Calculations on gaseous MoCpH(CO)2⁺ (doublet, cation of: dicarbonyl(cyclopentadienyl)hydridomolybdenum) with ωB97X-D3(BJ) yield a Hirshfeld spin population ρ_spin of the single-atom H substituent on the central Mo of 0.01 and a Hirshfeld α − β electron population per carbonyl ligand of 0.05.